Simulation summary

With DFT-PBEsol, we obtain for orthorhombic MoNiCuIr [Pmmm, no. 47] an average DOS within approximately ±0.4 eV of the Fermi level of 1.063 states/eV per atom.
Calculations on orthorhombic ordered Hf0.5Zr0.5Sn0.5Si0.5O4 [Pmm2, no. 25] (2 + 2 superlattice) with MACE-MPA-0 (machine-learned potential) yield a ΔHf of -2.86 eV per atom.
Calculations on a 2D sheet of GaSe with PBE+D3(BJ) yield a ΔHf of -0.51 eV per atom.
Calculations on YNbO4 [P21] with PW91 yield an electron effective mass of 2.00 m_0.
With DFT-PBE, we obtain for Nb2TiVSi4 [Pmm2] an average DOS within approximately ±0.4 eV of the Fermi level of 0.557 states/eV per atom.
Calculations on Ti2Pt2GeSi [P-4m2] with GW (G₀W₀@PBE) yield a calculated energy band gap of 1.26 eV.
Calculations on a sheet of Ga2SeS (two layers, parallel, S over Se) with DFT (LDA) (remark: doubtful) yield a conduction band minimum below the vacuum level of 3.87 eV.
With RPBE+D3, we obtain for a 2D sheet of InSbSe2Te (two layers, parallel, Te over Se) (remark: doubtful) an ionisation energy of 5.56 eV.
With HSEsol, we obtain for a 2D sheet of ordered In0.5Ga0.5Se0.5Te0.5 a calculated Eg^dir of 2.471 eV.
With mBJ, we obtain for orthorhombic As2SSeI2 [Pmn21, no. 31] a hole conductivity effective mass (directional harmonic mean) of 0.702 m_0.
Calculations on tetragonal ordered Cd0.5Mg0.5Te [I-42d, no. 122] with DFT-PBEsol yield a density of 4.815 g/cm³, an average nearest-neighbor distance of 2.793 angstrom, a cell length a of 6.460 angstrom, a cell parameter along the c axis of 12.95 angstrom and an average nearest-neighbor distance around Mg (CN = 4) of 2.786 angstrom.
With DFT-PBE, we obtain for PdPtGeSi [Pmn21] (2 + 2 superlattice) an average volume per atom of 16.0 Å3/atom.
Calculations on tetragonal VWFe4Al2 [P4/mmm, no. 123] (1 + 1 superlattice) with DFT-PBE (remark: doubtful: it includes the strain energy of another functional's geometry) yield a ΔHf of -0.29 eV per atom.
With WC, we obtain for orthorhombic ordered Mo0.5W0.5GeSi [Cmmm, no. 65] (1 + 1 superlattice) an average DOS within approximately ±0.4 eV of the Fermi level of 0.197 states/eV per atom.
Calculations on a 2D sheet of ZrS2 (two layers, turned 180°, S over a deeper S) with PBE+D3(BJ) yield an ionisation energy of 6.35 eV.
Calculations on Al2AsP [Pmmn] (4 + 4 superlattice) with DFT-PBE yield an average DOS within approximately ±0.4 eV of the Fermi level of 0.310 states/eV per atom.
Calculations on orthorhombic AgGaSeS [I212121, no. 24] (1 + 1 superlattice) with DFT-PBEsol yield an average volume per atom of 22.7 Å3/atom.
Calculations on B2 MgLi [Pm-3m] with DFT-PBEsol yield a cell length a of 3.409 angstrom, a density of 1.309 g/cm³, an average nearest-neighbor distance of 2.952 angstrom and an average nearest-neighbor distance around Li (CN = 8) of 2.952 angstrom.
With r2SCAN+rVV10, we obtain for hexagonal ordered W0.5Mo0.5S2 [P-6m2, no. 187] an average volume per atom of 18.1 Å3/atom.
Calculations on hexagonal TaNbCN [P-6m2, no. 187] (2 + 2 superlattice) with PET-MAD-S 1.6 (machine-learned potential) yield an average volume per atom of 11.2 Å3/atom.
Calculations on a 2D sheet of Zn2PBr (two layers, turned 180°, Br over P) with revPBE+D3(BJ) (remark: doubtful) yield an ionisation energy of 4.18 eV.
With DFT-PBE, we obtain for monoclinic RbLaHfZrO6 [Cm, no. 8] (1 + 1 superlattice) a density of 6.772 g/cm³, an average nearest-neighbor distance of 2.200 angstrom, a cell length a of 5.910 angstrom, a b-axis length of 5.863 angstrom, a cell parameter along the c axis of 8.352 angstrom and a conventional unit cell angle β of 90.02 deg.
With PBE0@PBE, we obtain for a 2D sheet of Bi2Se2Te (two layers, parallel, Se over Te) a calculated energy band gap of 1.70 eV.
Calculations on orthorhombic ordered In0.5Al0.5P [Pmc21, no. 26] with GW (G₀W₀@PBE) yield a calculated energy band gap of 2.18 eV. When In0.5Al0.5P (alloy, F-43m) is measured, the smallest direct gap is 2.61 eV (film, 6e+17 carriers per cm³, p-type cladding layer in laser structure, photoreflectance).